{"formula": "chalcopyrite lithium indium ditelluride", "sg": "I-42d, No. 122", "xc": "BEEF-vdW", "computed band gap [eV]": 1.34, "experiment": "band gap 1.5 eV (tetragonal, direct)"}
{"formula": "mercury(I) fluoride (HgF)", "sg": "I4/mmm, No. 139", "xc": "r2SCAN+D3", "formation energy [eV/atom]": -1.36, "experiment": "formation enthalpy -485 kJ/mol for Hg2F2 (298 K)"}